{"compound": "Si dangling bond (backed by two Si and one Ge) with N in place of the Si near the interface of SiO2 on Si0.5Ge0.5(001) strained to Si", "system": "0.8 Å into the Si0.5Ge0.5 from interface 2", "method": "TASK", "remark": "one site in one model; the same calculation in HSE06 missed its lab check", "trap energy ET − EV for the -1/-2 transition, with respect to the Si₀.₅Ge₀.₅ valence band [eV]": 0.67}